Simulation summary

Task: estimate the GGA-PBEsol result for a nanosheet of germanium(II) selenide.
Answer: electron affinity 3.42 eV

Q: What does GGA-PBEsol give for a nanosheet of stannous selenide?
A: The electron affinity is 3.49 eV.

Task: estimate the rSCAN result for a nanosheet of Tl2ClI (ε_biax = +3% in plane) (remark: doubtful).
Answer: electron affinity 2.77 eV

Q: What does r²SCAN give for a sheet of W2Te3S (+3% biaxial strain in its plane) (remark: doubtful)?
A: The electron affinity is 4.23 eV.

Task: estimate the rev-vdW-DF2 result for a nanosheet of Sn2SeTe.
Answer: electron affinity 3.82 eV

Q: What does GGA-PBEsol give for a nanosheet of diantimony trisulfide (ε_biax = +0.75% in plane)?
A: The electron affinity is 4.31 eV.

Task: estimate the r²SCAN result for a nanosheet of GaInSe2 (using the InGaS2 cell parameters) (remark: doubtful).
Answer: electron affinity 3.58 eV

Q: What does GGA-PBE give for a sheet of WSe2 (+2% biaxial strain in its plane)?
A: The electron affinity is 3.82 eV.

Q: What does PW91 give for a sheet of PbSc2Te4?
A: The electron affinity is 4.60 eV.

Q: What does GGA-PBEsol give for a nanosheet of aluminium thiophosphate?
A: The electron affinity is 4.15 eV.

Q: What does LDA give for a sheet of BSb (-1% biaxial strain in its plane)?
A: The electron affinity is 4.39 eV.

Q: What does LDA give for a sheet of BiSbTe3?
A: The electron affinity is 4.56 eV.

Task: estimate the GGA-PBEsol result for a nanosheet of Al2SeS (using the Ga2SeS cell parameters).
Answer: electron affinity 4.08 eV

Task: estimate the GGA-PBE result for a nanosheet of BiMnSbTe4.
Answer: electron affinity 4.04 eV

Q: What does PBEsol+D3 give for a nanosheet of dibismuth tritelluride?
A: The electron affinity is 4.32 eV.

Task: estimate the GGA-PBE result for a nanosheet of InBi2SbTe6 (remark: doubtful).
Answer: electron affinity 4.56 eV

Task: estimate the BLYP result for a sheet of SnPtS4 (+1% uniaxial strain along a shortest lattice vector).
Answer: electron affinity 4.80 eV

Task: estimate the PBEsol+SOC result for a sheet of WSSe (+1.6% biaxial strain in its plane) (remark: doubtful).
Answer: electron affinity 3.61 eV

Task: estimate the revPBE result for a nanosheet of MoWS4 (+2% uniaxial strain along the shortest lattice vector).
Answer: electron affinity 4.04 eV

Task: estimate the HSE result for a nanosheet of P2SeS2 (using the As2SeS2 cell parameters).
Answer: electron affinity 3.39 eV

Task: estimate the GGA-PBEsol result for a nanosheet of ScBiSeTe2 (uniaxial strain of +4.8% parallel to the shortest primitive vector, no Poisson relaxation).
Answer: electron affinity 4.86 eV

Q: What does LDA give for a nanosheet of MoSSe (uniaxially strained in-plane by +0.8%, normal to a shortest lattice vector) (remark: doubtful)?
A: The electron affinity is 4.53 eV.

Task: estimate the r²SCAN result for a nanosheet of Au2ZnSiS4.
Answer: electron affinity 3.43 eV

Q: What does GGA-PBE give for a sheet of GaS (on the lattice of GaSe)?
A: The electron affinity is 4.75 eV.

Task: estimate the HSE03 result for a nanosheet of titanium disulphide.
Answer: electron affinity 5.60 eV

Q: What does PW91+SOC give for a sheet of GeS?
A: The electron affinity is 3.42 eV.

Task: estimate the HSE06@PBE result for a nanosheet of HfSSe (ε_biax = +1% in plane) (remark: doubtful).
Answer: electron affinity 4.53 eV

Q: What does PBE0@PBE give for a nanosheet of ZrHfS2Se2 (ε_biax = -1.5% in plane)?
A: The electron affinity is 4.55 eV.

Q: What does GGA-PBEsol give for a nanosheet of WTeSe (ε_biax = +0.75% in plane)?
A: The electron affinity is 3.53 eV.

Task: estimate the revPBE result for a nanosheet of BiSb3Te6.
Answer: electron affinity 3.88 eV

Q: What does HSE06@PBE give for a sheet of SnBiSbTe4 (+2% uniaxial strain in its plane, at right angles to a shortest lattice vector)?
A: The electron affinity is 4.39 eV.

Q: What does GGA-PBEsol give for a nanosheet of W2S3Se (+1.5% uniaxial strain along the shortest lattice vector) (remark: doubtful)?
A: The electron affinity is 3.60 eV.